formula	space group	case	theory	result
Mg2Y3Al	P-3m1	Cd_Mg, 1 in 12	r²SCAN	electronic DOS in a window of about ±0.4 eV centered on the Fermi energy 0.778 states/eV per atom
Mg4Au5Cu	P4/mmm	-	AM05	electronic DOS in a window of about ±0.4 eV centered on the Fermi energy 0.276 states/eV per atom
4Hc-tantalum diselenide	-	Si_Se (site 2 of 4), 3.12% Si	rVV10	electronic DOS in a window of about ±0.4 eV centered on the Fermi energy 0.637 states/eV per atom
K8Na3Tl13	R-3m	-	GGA-PBEsol	electronic DOS in a window of about ±0.4 eV centered on the Fermi energy 0.462 states/eV per atom; Voigt–Reuss–Hill shear modulus 8.92 GPa; VRH Young's modulus 22.45 GPa; elastic tensor component C11 25.57 GPa; elastic tensor component C12 9.58 GPa; elastic tensor component C13 9.85 GPa
MgSc3Ir2	P4/mmm	Ca_Mg, 1 in 4	HSEsol	electronic DOS in a window of about ±0.4 eV centered on the Fermi energy 0.350 states/eV per atom
Ti12ZnSn3	Im-3m	-	HSE	electronic DOS in a window of about ±0.4 eV centered on the Fermi energy 0.873 states/eV per atom
Zr6Zn5In	Immm	-	GGA-PBEsol	electronic DOS in a window of about ±0.4 eV centered on the Fermi energy 0.760 states/eV per atom; Voigt–Reuss–Hill shear modulus 39.24 GPa; VRH Young's modulus 105.3 GPa; isotropic Poisson ratio (VRH) 0.342; longitudinal wave speed cL in a polycrystal 4.683 km/s; transverse wave speed cT in a polycrystalline solid 2.296 km/s
PdAu2Al6	C2/m	neutral V_Al (next to 6 Al, 2 Au and 2 Pd), 45-atom cell	optB88-vdW	electronic DOS in a window of about ±0.4 eV centered on the Fermi energy 0.345 states/eV per atom
Sc2Te	I4/mmm	-	HISS	electronic DOS in a window of about ±0.4 eV centered on the Fermi energy 0.687 states/eV per atom
Sr3Cu3Zn8	Immm	Al_Zn (4-fold site), 12.5% Al	r²SCAN	electronic DOS in a window of about ±0.4 eV centered on the Fermi energy 0.396 states/eV per atom
La2Cu3PtGe4	P-4m2	neutral Ge vacancy (site 1 of 3), 30-atom cell	GGA-PBEsol	electronic DOS in a window of about ±0.4 eV centered on the Fermi energy 0.463 states/eV per atom
La2Rh3Ge	R-3m	neutral B interstitial, 24-atom cell	r²SCAN+SOC	electronic DOS in a window of about ±0.4 eV centered on the Fermi energy 0.511 states/eV per atom
Ta4Nb2C3	P3m1	P_C (site 1 of 3), 1 in 12	optB86b-vdW	electronic DOS in a window of about ±0.4 eV centered on the Fermi energy 0.378 states/eV per atom
Ru4Pt	P63/mmc	-	vdW-DF	electronic DOS in a window of about ±0.4 eV centered on the Fermi energy 0.970 states/eV per atom
HfZrCN	P3m1	neutral Zr vacancy (next to 3 C and 3 N), 32-atom cell	HSE	electronic DOS in a window of about ±0.4 eV centered on the Fermi energy 0.229 states/eV per atom
Ca2MgAu4Ga3	P-4m2	neutral V_Au (site 3 of 3), 30-atom cell	HSE	electronic DOS in a window of about ±0.4 eV centered on the Fermi energy 0.372 states/eV per atom